{"compound": "TiO₂ (anatase, 16 f.u.) with 1 of the Ti sites occupied by Ba and 1 of the O sites vacant", "system": "most favorable arrangement found, P1 symmetry, no external stress, a ≤ b in the ideal anatase frame", "method": "r2SCAN+rVV10", "remark": "not checked against measurements; the anatase cell is partly reconstructed; functionals disagree on whether it's polar; includes local shifts around the defects", "mean polar displacement of Ti along a [Å]": 0.006, "mean polar displacement of Ti along b [Å]": 0.043, "mean polar displacement of Ti along c [Å]": 0.042}
{"compound": "a vacancy of Hf in free-standing monolayer 1T-HfS2", "method": "r2SCAN+rVV10", "remark": "the same atoms are lower as another defect; one charge is never the lowest in HSE06 (negative U); such values missed their lab check", "transition level above valence band (+2/+1) [eV]": -0.04, "transition level below conduction band (+2/+1) [eV]": 1.67, "transition level relative to the vacuum level (+2/+1) [eV]": -6.75}
{"compound": "gas-phase protolysis Ru(EtCp)(dmpd) + CH3OH → Ru(CH3O)(dmpd) + EtCpH", "system": "EtCpH: 1-ethylcyclopentadiene, dmpd: 2,4-dimethylpentadienyl", "method": "ωB97X-D3(BJ)", "reaction entropy at 298 K and 1 bar [J/(mol K)]": 39.9, "zero-point contribution to the reaction enthalpy [kJ/mol]": -4.1}
{"compound": "N-bonded H_i⁺ at the (213̄0) 180° domain wall in w-GaN", "system": "array of kinks spaced 2.5 cells apart on an IDB*, wall moves as the kinks move, defect of charge +1, wall area 87 Å²/defect", "method": "PBEsol on r2SCAN+rVV10 geometries", "remark": "not checked against measurements; uncorrected for its images' field, which can attract the wall", "binding energy to the wall (positive if they attract) [eV]": 0.551, "size of its energy difference between the two domains [eV]": 0.000}
{"compound": "wurtzite Al0.75Sc0.25N with B on 8.33% of the cation sites", "system": "(0001) film at 0% biaxial strain, one quasi-random Al32Sc12B4N48 cell, uniform polarization reversal through the layered hexagonal structure", "method": "LDA", "remark": "the same calculation in r2SCAN+rVV10 missed its lab check; real films switch at far lower fields", "intrinsic coercive field from the path's steepest slope (forward) [MV/cm]": 18.1, "intrinsic coercive field from the path's steepest slope (backward) [MV/cm]": 20.1}
{"compound": "S⁻ formation via the gas-phase ion-pair process AuS + e → S⁻ + Au⁺ + e", "method": "CCSD(T)//ωB97X-D3(BJ)", "remark": "not checked against measurements; includes a large, rough spin-orbit shift", "thermochemical threshold energy at 0 K [eV]": 9.79}
{"compound": "a proton bound to O at the 180° domain wall on (100) in polar orthorhombic (Pca21) ZrO2", "system": "with the tetragonal pattern reversed and the polar layers in register, charge +1, defect at (0.25, 0.75, 0.25) of the non-polar parent's cell, 3-fold O site, one defect per 51 Å² of wall", "method": "LDA on r2SCAN+rVV10 geometries", "remark": "not checked against measurements; uncorrected for its images' field, which can attract the wall", "binding energy to the wall (positive if they attract) [eV]": 0.318, "size of its energy difference between the two domains [eV]": 0.001}
{"compound": "non-crystalline AlF₃", "system": "reaction Al* + F* + SiBr4(g) → AlBr* + SiFBr3(g) at a top Al atom (originally bonded to 5 F), lateral cell area of 1.39 nm²", "method": "rev-vdW-DF2//r2SCAN+rVV10", "remark": "not checked against measurements; one site of one small amorphous model", "reaction energy of the ligand's uptake [eV]": -0.12}
{"compound": "water interstitial (H2O or 2 OH) in amorphous In-Ga-Zn oxide of atomic ratio In:Ga:Zn = 5:1:6", "system": "at a site beside a void where it rests at charge 0 as two hydroxyls, with O bonded to In at 2.18 Å, In at 2.29 Å, In at 2.34 Å, and O bonded to Zn at 1.98 Å, In at 2.18 Å, Fermi level at the conduction band minimum, against water vapour", "method": "HSE06", "remark": "a learned potential made the glass; not checked against measurements, and a related check on crystals missed; without dispersion; one site in one model; includes a lasting rearrangement of the glass", "formation energy (charge 0) [eV]": -0.65}
{"compound": "the gas-phase dissociative ionization e⁻ + CF3OCF=CF2 → CF3O + C2F3⁺ + 2 e⁻", "system": "parent molecule: perfluoro(methyl vinyl ether)", "method": "r2SCAN-D4//ωB97X-D3(BJ)", "remark": "a ground state's spin is unsure", "thermochemical threshold energy at 0 K [eV]": 14.18}
{"compound": "amorphous Si₃N₄ with 4.3 NH₂ and 4.3 NH per 100 Å² of surface", "system": "reaction Ru(C6H6)(chd) → Ru(C6H6)* + chd (Ru(C6H6)(chd) = (benzene)(1,3-cyclohexadiene)ruthenium) at a full inhibitor layer of acetylacetone (enol) (bound by Hacac + NH2* → C5H7O2* + NH3; 3.4 per nm²), less one molecule per cell,, A = 1.16 nm², P = 10 Pa", "method": "transition-state theory on optB88-vdW//r2SCAN+rVV10", "remark": "not checked against measurements; from a constrained structure, not a true saddle; its edge-sharing tetrahedra may be unusually reactive; one patch of a glass that a learned potential made; the slab has a lower form; the true top may be higher; with estimated vibrations", "log10 of the rate constant of the reaction from the adsorbed state in s⁻¹ (250 °C)": -18.7}
{"compound": "H–Ti pair (neutral atoms, isolated)", "system": "lowest state found, E(AB) − E(A) − E(B)", "method": "scalar-relativistic ωB97M-V", "remark": "not checked against measurements", "interaction energy (0.05 Å apart) [eV]": 4497.1, "interaction energy (0.07 Å apart) [eV]": 2869.4, "interaction energy (0.1 Å apart) [eV]": 1712.2, "interaction energy (0.125 Å apart) [eV]": 1213.6, "interaction energy (0.15 Å apart) [eV]": 906.9, "interaction energy (0.2 Å apart) [eV]": 560.6}